crystal, symmetry, system, functional, volume [Å³ per atom]
rhombohedral Mn2CoNiSb2, "R3m, #160", -1.6% biaxial strain in the (11-20) plane, DFT-PBE, 16.4
orthorhombic GeSb2Se2Te2, "Imm2, #44", at 0.5 GPa, DFT-PBEsol, 28.3
tetragonal Eu5Au2Sb, "I4/mcm, #140", -, PBE+U, 32.7
tetragonal WReO6, "P4/mmm, #123", at 10 GPa, PET-MAD-S 1.6 (machine-learned potential), 12.9